Simulation summary

[BEEF-vdW] Sr2PdGa10 in I4/mmm, Na substituting for Sr, 1 in 4 (remark: doubtful: it includes the strain energy of another functional's geometry): energy of substitution = 1.5 eV
[LDA] Cs3LaI6 in P42/m, Cl substituting for I (5-fold site), 1 in 24 (remark: doubtful: it includes the strain energy of another functional's geometry): energy of substitution = -0.6 eV
[optB88-vdW] pyrite-type IrS₂: density of states N(E) averaged over approximately EF ± 0.4 eV = 0.689 states/eV per atom
[PBEsol] Zn₂HgMg₃Cd₂S₈ in C2: hole effective mass (harmonic mean over directions) = 0.413 m0, energy of mixing ΔE_mix (reference states: CdHg₂ZnS₄ and CdMg₂ZnS₄, both in space group C2) = -0.313 meV atom⁻¹
[LDA] MnCs₃H₅ in I4/mcm, K replacing Cs (K_Cs) (8-fold site), on 1 of 12 sublattice sites (remark: doubtful: it includes the strain energy of another functional's geometry): energy of substitution = 0.2 eV
[r2SCAN] Nb6PtAl in Pm-3, neutral Pt-on-Nb antisite, 32-atom cell: avg. 1NN radial relaxation around the defect (+ outward, − inward) = -0.010 Å, maximum change in position of a host atom = 0.073 Å
[r2SCAN] HfPbK₂Se₄ in P2/m, neutral K-on-Pb antisite defect (K_Pb), 32-atom host supercell, chemical potentials taken from the elemental phases: energy of formation = -0.3 eV
[PBEsol] A15 Mo₃Ge, Sb replacing Mo (Sb_Mo), on 1 of 24 sublattice sites: density of states N(E) averaged over approximately EF ± 0.4 eV = 0.541 states/eV per atom
[WC] MnCaBaTe₃ in Cmcm (remark: not the ground state): maximum site-projected spin moment = 4.339 Bohr magnetons
[PET-OMat-S (machine-learned potential)] Al₅Ni₂Ta in I4/mmm (remark: without LO-TO splitting): ω_max(Γ) = 363 cm^-1
[r2SCAN+D3(BJ)-ATM+SOC] infinite-layer CuCaO₂, Sc replacing Ca (Sc_Ca), on 1 of 8 sublattice sites: energy of substitution = -1.4 eV
[HSE06] Co₂RhFeN in P2/m, P replacing N (P_N), on 1 of 6 sublattice sites: density of states N(E) averaged over approximately EF ± 0.4 eV = 0.247 states/eV per atom, spin polarization P close to the Fermi level = -42.94 %, net magnetic moment of the simulation cell (spin only) = 46.38 Bohr magnetons, maximum site-projected spin moment = 3.500 Bohr magnetons